crystal & symmetry & system & theory & remark & result \\
\hline
hexagonal lanthanum oxide & P-3m1 & F at the O position adjacent to an O monovacancy, energetically preferred configuration in each charge state & DD-r2SCAN & the spin is unsure; not checked against measurements & transition level above valence band (-1/-2) 5.44 eV; pressure coefficient of the transition level's height above the valence band (-1/-2) 20 meV/GPa; pressure coefficient of the transition level's depth below the conduction band (-1/-2) -17 meV/GPa \\
α-cristobalite SiO2(101) with 4.9 Si-H per nm² & - & etch step (*O)3SiH + HF(g) + H2O(g) → (*O)2SiHF + *OH + H2O(g) (HF breaking the Si-O back bond, with H2O as the proton's relay), 1.63 nm² cell & RPBE//r2SCAN+rVV10 & r2SCAN+rVV10 missed its lab check on barriers; a better way to the gas may need less & overall barrier (largest rise from any state to a later one, desorption included) 1.15 eV \\
α-AlF$_3$(01-12), six-coordinated site & - & reaction Al(OH)2* + F* + H2O(g) → Al(OH)3* + HF(g) at a top Al atom (originally bonded to 6 F), A = 1.92 nm² per surface cell & HSE06-D3(BJ)//r2SCAN+rVV10 & not checked against measurements; a state may be metastable & reaction energy of the ligand's uptake 0.18 eV \\
product complex for the gas-phase protonolysis reaction SiF(NH$_2$)$_3$ + NH$_3$ → Si(NH$_2$)$_4$ + HF & - & singlet spin state & ωB97X-D3(BJ) & - & entropy at 298 K and 1 bar relative to the separated reactants -145.9 J/(mol K); total Hirshfeld charge on the first reactant's atoms -0.11 e \\
indium gallium oxide (amorphous, 1 In per 1 Ga) & - & O atom (neighbours Ga at 1.87 Å (which has 4 O), In at 2.00 Å (4 O), In at 2.25 Å (5 O); 2.16 Å from the defect) at an O vacancy (charge +2; the missing O was bonded to 3 In and 1 Ga; nearest metals In at 2.3 Å, Ga at 2.4 Å, In at 2.6 Å, In at 2.8 Å and In at 3.8 Å) & r2SCAN with half a core hole & such values missed their lab check; a learned potential made the glass & shift of the onset of the O K-edge absorption (relative to the same atom without the defect) -0.44 eV; shift of the centroid of the O K-edge absorption (relative to the same atom without the defect) -0.37 eV \\
dissociation of adsorbed SiH$_3$CH$_3$ into SiH$_2$CH$_3$* and H* on Si-terminated MoSi$_2$(112) (tetragonal phase) bearing 1.8 C$_6$H$_6$ per nm² & - & lateral cell area: 1.65 nm² & harmonic transition-state theory on optB88-vdW//rev-vdW-DF2 & the same calculation in rev-vdW-DF2 missed its lab check on clean surfaces' barriers; any barrier to entering the layer is left out & log10 of the reaction probability per collision from the gas (300 °C, if the layer doesn't block it) -4.0 \\
V_O near the a-HfO$_2$/a-SiO$_2$ interface & - & 1.3 Å into the amorphous HfO2 from interface 2, total charge 0, reaction: the O vacancy + H2 → 2 H on its cations & DFT (r2SCAN) & one path at one site in one model; not checked against measurements & forward barrier 0.10 eV; reverse barrier 2.30 eV; reaction energy (final less initial state) -2.20 eV \\
(111)-oriented BaTiO$_3$/BaZrO$_3$ perovskite superlattice & - & 2 and 2 cation planes in turn, stress-free, space group Cm, pseudocubic axes a ≤ b ≤ c & PBEsol on r2SCAN+rVV10 geometries & not checked against measurements & mean Born effective charge of Zr along a 6.55 e; mean Born effective charge of Zr along b 6.55 e; mean Born effective charge of Zr along c 6.50 e; mean Born effective charge of O along a -3.11 e; mean Born effective charge of O along b -3.11 e; mean Born effective charge of O along c -3.07 e \\
single Ni adatom at an A step (with a square microfacet) of Ti(0001) & - & - & r2SCAN+rVV10 & this method missed its lab check on barriers & hopping barrier on the upper terrace 0.109 eV; hopping barrier along the step's foot 0.482 eV; barrier for descending the step by a hop, from its upper edge 1.168 eV; Ehrlich-Schwoebel barrier by a hop (descent saddle less terrace saddle) 1.031 eV; barrier for descending the step by exchange, from its upper edge 0.247 eV; Ehrlich-Schwoebel barrier by exchange (descent saddle less terrace saddle) 0.110 eV \\
β-ZrF$_4$(100) with one extra ZrF$_4$ unit & - & reaction Zr(NH2)2* + F* + NH3(g) → Zr(NH2)3* + HF(g) at the added Zr atom (originally bonded to 6 F), A = 1.54 nm² per surface cell & ωB97M-V//r2SCAN+rVV10 & not checked against measurements; a state may be metastable & reaction energy of the ligand's uptake 0.83 eV \\
rutile TiO2 with 1 Sb for Ti and 1 N for O in 16 formula units & - & lowest arrangement found, stress-free, space group Fmm2, the ideal rutile cell's axes a ≤ b, single domain at 0 K and fixed strain & DFT (LDA) & the same calculation in r2SCAN+rVV10 missed its lab check; functionals disagree on whether it's polar; the cell is polar, so this may be a frozen ferroelectric's response; undoped rutile TiO2 comes out much too soft & mean static permittivity 249; static permittivity along a 156; static permittivity along b 156; static permittivity along c 435 \\
reaction (CH3)2NNH2* → N(CH3)2* + NH2* on Ru(0001) precovered with 1.3 cod per nm² & - & 1.59 nm² cell, cod: 1,5-cyclooctadiene & RPBE//rev-vdW-DF2 & the clean surface's cell may differ in width & energy of the transition state less that on the clean surface, both relative to the gas 0.38 eV \\
(110) MgF$_2$ surface & - & ligand transfer F* + Ga(NMe2)3 → NMe2* + GaF(NMe2)2, which hands NMe2 to a top Mg atom (originally bonded to 5 F), A = 1.58 nm² per surface cell & ωB97M-V//r2SCAN+rVV10 & r2SCAN+rVV10 missed its lab check on barriers; a higher saddle may lie on the way; a lower path may exist & activation barrier (from the adsorbed state) 1.99 eV; transition-state energy (relative to the separated reactants) -0.31 eV; reverse barrier (from the adsorbed products) 0.18 eV; overall barrier (largest rise from any state to a later one, desorption included) 4.02 eV \\
gallium arsenide & - & Mg at the Ga position adjacent to Si at the Ga position, energetically preferred configuration in each charge state & DFT (r2SCAN) & - & lowest principal value of the elastic dipole (positive if it expands the crystal) (charge 0) 1.4 eV; middle principal value of the elastic dipole (positive if it expands the crystal) (charge 0) 1.7 eV; highest principal value of the elastic dipole (positive if it expands the crystal) (charge 0) 2.1 eV \\
the gas-phase oxygen transfer RuH2(PF3)3 + N2O → RuH2(O)(PF3)3 + N2 & - & - & ωB97X-D3(BJ) & - & transition-state entropy at 298 K and 1 bar (relative to the separated reactants, triplet path, step 2 of 2) -136.6 J/(mol K); zero-point contribution to the transition-state enthalpy (relative to the separated reactants, triplet path, step 2 of 2) -9.4 kJ/mol \\
reactant complex for gas-phase abstraction from In(CH$_3$)$_3$ by atomic oxygen to give In(CH$_2$)(CH$_3$)$_2$ and OH & - & S = 1 & ωB97X-D3(BJ) & - & C-H distance (bond that the reaction breaks) 1.09 Å; C-H Mayer bond order (bond that the reaction breaks) 0.96; O-H distance (bond that the reaction forms) 2.85 Å; O-H Mayer bond order (bond that the reaction forms) 0.00 \\